First-principles data

We ran ωB97M-V//ωB97X-D3(BJ) on the gas-phase dissociative electron attachment e⁻ + SeMe(NEt2) → SeMe⁻ + NEt2 (remark: not checked against measurements) and found that its thermodynamic energy threshold E_thr at 0 K is 0.30 eV.
We ran ωB97M-V//ωB97X-D3(BJ) on the gas-phase ion-pair formation e⁻ + TeH(SMe) → TeH⁻ + SMe⁺ (rearranged) + e⁻ (remark: not checked against measurements) and found that its thermodynamic energy threshold E_thr at 0 K is 7.90 eV.
We ran CCSD(T)//ωB97X-D3(BJ) on the gas-phase dissociative ionization e⁻ + BMe2(NEt2) → BMe(NEt2)⁺ + CH3 + 2 e⁻ (remark: not checked against measurements) and found that its thermodynamic energy threshold E_thr at 0 K is 9.80 eV.
We ran CCSD(T)//ωB97X-D3(BJ) on the gas-phase ion-pair formation e⁻ + Zr(MeCp)Me → ZrMe⁺ + MeCp⁻ + e⁻ (remark: not checked against measurements) and found that its thermodynamic energy threshold E_thr at 0 K is 9.20 eV.
We ran ωB97M-V//ωB97X-D3(BJ) on the gas-phase dissociative electron attachment e⁻ + LaCl2(OtBu) → LaCl2⁻ + OtBu (remark: not checked against measurements) and found that its thermodynamic energy threshold E_thr at 0 K is 3.88 eV.
When the gas-phase dissociative electron attachment e⁻ + Cu(OH)(iPr-amd) → Cu(OH)⁻ + iPr-amd (iPr-amd: N,N'-diisopropylacetamidinato) is calculated with PBE0-D3(BJ)//ωB97X-D3(BJ) (remark: not checked against measurements), the thermodynamic energy threshold E_thr at 0 K is 1.88 eV.
We ran r²SCAN-D4//ωB97X-D3(BJ) on the gas-phase ion-pair formation e⁻ + Se(NH2)(NHtBu) → Se(NHtBu)⁺ + NH2⁻ + e⁻ (remark: not checked against measurements) and found that its thermodynamic energy threshold E_thr at 0 K is 9.25 eV.
We ran PBE0-D3(BJ)//ωB97X-D3(BJ) on the gas-phase dissociative electron attachment e⁻ + MnCp(CO)(NCMe) → Mn(CO)(NCMe) + Cp⁻ (NCMe: acetonitrile) (remark: not checked against measurements; a ground state's spin is unsure) and found that its thermodynamic energy threshold E_thr at 0 K is 1.13 eV.